Simulation summary

According to r2SCAN+rVV10, a Cl atom (in ClF; bonded to F, and to Ru of the surface) of reacted ClF3 (split into ClF2 (on Ru) and F (on Ru)) on H/Ru(0001) (1 ML, fcc hollow) (at a coverage of 0.99/nm²) (remark: other products may be lower) has a d_Cl-F of 1.72 angstrom, a r(Cl_ads–Ru_surf) of 2.60 angstrom and a vertical position with respect to the top non-H surface atom prior to adsorption of 2.6 angstrom.

At the r2SCAN+rVV10 level, a Cl atom (in ClF; bonded to F, and to O of the surface; accepting an H bond from O) of reacted ClF3 (split into ClFO (with O from the slab, with no bond to the surface) and 2 × F (on Al)) on amorphous Al$_{2}$O$_{3}$ bearing 7.2 OH groups per square nanometer (at a coverage of 0.90/nm²) (remark: one small patch, and a learned potential made the glass; the surface is metastable, as it has a lower form; other products may be lower) shows a d_Cl-F of 1.69 angstrom, a r(Cl_ads–O_surf) of 1.52 angstrom, a H···A distance as acceptor A in O–H···A of 2.32 angstrom and a vertical position with respect to the top non-H surface atom prior to adsorption of 0.1 angstrom.